formula, case, functional, remark, reacting H-F distance at the transition state [Å], reacting Mo-O distance at the transition state [Å], reacting O-H distance at the transition state [Å], reacting Mo-F distance at the transition state [Å]
amorphous Al2O3 with 7.2 OH per nm², "reaction O-H* + MoOF4 → O-MoOF3* + HF at a full inhibitor layer of acetylacetone (enol) (bound by Hacac + OH* → C5H7O2* + H2O; 3.6 per nm²), less one molecule per cell,, 1.11 nm² cell", r2SCAN+rVV10, one patch of a glass that a learned potential made; the slab has a lower form, 1.23, 1.90, 1.13, 2.30